rhombohedral AlZn<sub>2</sub>Ca<sub>4</sub> in #166 by DFT-HSE06 => DOS within ~0.2 eV of E<sub>F</sub> 0.550 states/eV per atom
triclinic NaBH<sub>3</sub> (100) surface in #2, thickness t = 14.3 Å by r2SCAN+D3(BJ) (remark: doubtful: a missing or small moment may come from starting with too little spin, or none) => calculated band-gap energy 0.00 eV
tetragonal Zr<sub>2</sub>Ge (101) surface in #140, thickness t = 6.2 Å by DFT-r2SCAN => DOS within ~0.2 eV of E<sub>F</sub> 0.919 states/eV per atom
hexagonal SnHf<sub>4</sub>C<sub>2</sub>Se (11-20) surface in #187, thickness t = 5.0 Å by DFT-HSE06 => calculated band-gap energy 0.00 eV
cubic Rh<sub>5</sub>Sr<sub>8</sub> in #221, neutral missing strontium atom, supercell of 26 atoms by DFT-r2SCAN => DOS within ~0.4 eV of E<sub>F</sub> 0.587 states/eV per atom
tetragonal ReCaBa<sub>2</sub>O<sub>6</sub> by rMS-RPBEl => DOS within ~0.4 eV of E<sub>F</sub> 0.463 states/eV per atom
rhombohedral Al<sub>5</sub>PSb<sub>4</sub> in #160 by DFT-PBEsol => volume per atom 27.3 Å³/atom
monoclinic PbAg<sub>2</sub>Br<sub>4</sub> in #12, chlorine at the bromine position (2-fold site), 1 out of 16 by DFT-PBEsol => substitution energy -0.13 eV
monoclinic Zn<sub>6</sub>S<sub>3</sub>Se<sub>2</sub>Te in #8 by DFT-HSE06 => a-axis length 14.75 Å, unit cell dimension b 3.984 Å, c lattice constant 9.506 Å
trigonal Eu<sub>2</sub>O<sub>2</sub>S in #164 by DFT-PBEsol => DOS within ~0.4 eV of E<sub>F</sub> 2.014 states/eV per atom, electron spin polarization in an energy window around E<sub>F</sub> 99.83 %, maximum spin magnetic moment on a single atom 6.099 Bohr magnetons
MoIr in P4/mmm, (110) surface, 9.7 Å film by DFT-r2SCAN => workfunction 4.62 eV
Mn4FeGe3 in P-31m, neutral Mn vacancy (8-fold site), 32-atom cell, from the pure elements by MACE-MPA-0 (machine-learned potential) => formation enthalpy 0.73 eV
monoclinic IrLaO<sub>5</sub> in #15, nitrogen at the oxygen position (site 1 of 3), 10% N doping by DFT-HSE06 => DOS within ~0.4 eV of E<sub>F</sub> 0.022 states/eV per atom, electron spin polarization in an energy window around E<sub>F</sub> 15.59 %, net spin magnetisation per cell 1 Bohr magnetons, maximum spin magnetic moment on a single atom 0.419 Bohr magnetons
monoclinic RhRb<sub>2</sub>Cs<sub>2</sub>O<sub>4</sub> in #8 by SCAN (remark: doubtful: it includes the strain energy of another functional's geometry) => heat of formation -1.33 eV atom⁻¹
monoclinic Zn<sub>2</sub>Ag<sub>2</sub>Au<sub>3</sub> in #12, magnesium at the zinc position, 1 out of 8 by DFT-r2SCAN => substitution energy -0.77 eV
Mn4Co3Ni in I4/mmm, (100) surface, 4.0 Å film by HSE12 => DOS within ~0.2 eV of E<sub>F</sub> 0.208 states/eV per atom, maximum spin magnetic moment on a single atom 4.036 Bohr magnetons
tetragonal AgPd<sub>5</sub>Sc<sub>4</sub> in #123 by PET-OMat-S (machine-learned potential) => arithmetic mean of the Voigt and Reuss shear moduli 32.47 GPa, isotropic Young's modulus in the Voigt–Reuss–Hill (VRH) scheme 88.72 GPa, C11 136.0 GPa, C12 106.8 GPa, C13 96.27 GPa, C33 127.5 GPa
Zr2S3Se in Pmn21, sheet, 4 layers by PET-MAD-S 1.6+D3(BJ) (machine-learned potential) => energy of cleavage 0.36 J/m2
hexagonal Cu<sub>3</sub>Ni (11-20) surface in #187, thickness t = 3.7 Å by DFT (LDA) => workfunction 4.58 eV
InAl2As3 in P1, P substituting for As (site 6 of 6), 1 in 12 by TPSS (remark: doubtful: it includes the strain energy of another functional's geometry) => substitution energy -0.17 eV
Al<sub>2</sub>MgB<sub>6</sub>, (10-10)-oriented film, approximately 14 Å in thickness, {11-20}-oriented in the parent hexagonal frame, gallium in place of the outermost aluminum by DFT-HSE06 => calculated band-gap energy 0.00 eV
Hf3Cu4SiGe in P-6 by r2SCAN-L => DOS within ~0.4 eV of E<sub>F</sub> 0.335 states/eV per atom, mixing energy relative to Hf<sub>3</sub>Cu<sub>4</sub>Si<sub>2</sub> and Hf<sub>3</sub>Cu<sub>4</sub>Ge<sub>2</sub> in the P-62m structure -1.238 meV atom⁻¹
monoclinic Lu<sub>2</sub>Ge<sub>2</sub>O<sub>7</sub> in #12 by DFT-r2SCAN => crystallographic density D<sub>x</sub> 6.708 g/cm³, mean nearest-neighbour (NN) spacing 1.832 Å, a-axis length 6.878 Å, unit cell dimension b 9.020 Å, c lattice constant 4.959 Å, ∠(a, c) of the conventional cell 102.3 °
langasite-type Mn<sub>3</sub>Pb<sub>3</sub>P<sub>2</sub>TeO<sub>14</sub>, nitrogen at the phosphorus position, 1 out of 4 by r2SCAN+rVV10 (remark: not the ground state) => calculated largest spacing between adjacent energy levels near the Fermi level 2.267 eV, calculated E<sub>LUMO</sub> − E<sub>HOMO</sub> 2.267 eV
Ge<sub>2</sub>SnF<sub>8</sub>, neutral missing fluorine atom (site 1 of 3) in a sheet, relative to the pure elements, supercell of 33 atoms by DFT-PBEsol => formation enthalpy 4.05 eV
trigonal RhAg<sub>2</sub>Br<sub>6</sub> in #162, 2D form, 2-layer stack by r2SCAN+rVV10 => workfunction 6.44 eV
monoclinic Ga<sub>2</sub>Hf<sub>5</sub>C<sub>3</sub> in #12, boron at the carbon position (site 2 of 2), 1 out of 9 by optPBE-vdW (remark: doubtful: it includes the strain energy of another functional's geometry) => substitution energy 1.34 eV
monoclinic Cd<sub>2</sub>Ge<sub>2</sub>PBi<sub>3</sub> in #5 by DFT-PBEsol => DOS within ~0.4 eV of E<sub>F</sub> 0.164 states/eV per atom
cubic UB<sub>12</sub> (001) surface in #225, thickness t = 3.7 Å by DFT-PBEsol => DOS within ~0.2 eV of E<sub>F</sub> 0.661 states/eV per atom
trigonal SnNiSb<sub>2</sub> (11-20) surface in #156, thickness t = 8.2 Å by mBEEF (remark: doubtful: it includes the strain energy of another functional's geometry) => surface energy γ 0.05 J/m2
trigonal Mg<sub>2</sub>CaP<sub>2</sub>O<sub>8</sub> (10-11) surface in #147, thickness t = 7.7 Å by HISS => electron affinity (EA) 1.45 eV
orthorhombic AgLaCaSe<sub>3</sub> in #63, neutral silver antisite on the lanthanum site, relative to the pure elements, supercell of 36 atoms by DFT-PBEsol (remark: doubtful: the cell's symmetry or starting geometry may have kept it from a lower structure) => formation enthalpy 6.39 eV